Calculated properties

- AuCuNi3Sn2 (Cm): PET-OMat-S (machine-learned potential) bulk modulus K 111 GPa
- Ru4FeIr4 (I4/mmm): PET-OMat-S (machine-learned potential) bulk modulus K 207 GPa
- Bi2CaIn2Sn (Pmc21): DFT-PBEsol bulk modulus K 37 GPa
- GaIn2Pt5 (Pbam): DFT-PBEsol bulk modulus K 195 GPa
- Mg4S4SeTeZn2 (Cm): PET-MAD-S 1.6+D3(BJ) (machine-learned potential) bulk modulus K 59 GPa
- HgIr3La2 (R-3m): PET-MAD-S 1.6 (machine-learned potential) bulk modulus K 137 GPa
- AuMoV2 (P4/nmm): PET-OMat-S (machine-learned potential) bulk modulus K 177 GPa
- Ga3NbTi4 (I4/mmm): PET-OMAD-S (machine-learned potential) bulk modulus K 123 GPa
- In2AlGaP2As2 (P2): DFT (r2SCAN) bulk modulus K 72 GPa
- Bi5S2SbTe7 (Cm): MACE-MPA-0+D3(BJ) (machine-learned potential) bulk modulus K 38 GPa
- Al9BaMn2 (P6/mmm): SevenNet-0 (machine-learned potential) bulk modulus K 77 GPa
- Se6Ti2V (C2/m): rVV10 bulk modulus K 36 GPa
- MgNi6P4 (P-6m2): MACE-MPA-0 (machine-learned potential) bulk modulus K 148 GPa
- Dy3In5Pd (P-62m): MACE-MPA-0 (machine-learned potential) bulk modulus K 61 GPa
- Ag3BaSb2 (C2/m): PET-OMAD-S (machine-learned potential) bulk modulus K 54 GPa
- AsAuTe4 (C2/m): DFT-PBEsol bulk modulus K 71 GPa